With r2SCAN, we obtain for CaLaAgSeTe2 [Cmcm] a harmonic mean of the directional hole effective masses of 0.541 m_e. Calculations on BeZn<sub>3</sub>S<sub>4</sub> [#121] with PBEsol yield a mean atomic volume of 18 Å³/atom. Calculations on Zn<sub>2</sub>HfO<sub>4</sub> [#12] (+0.5% (010) biaxial strain) with HSE06 yield a mean atomic volume of 13 Å³/atom. Calculations on GeSiCSn [R3m] with AM05 yield a mean atomic volume of 18 Å³/atom.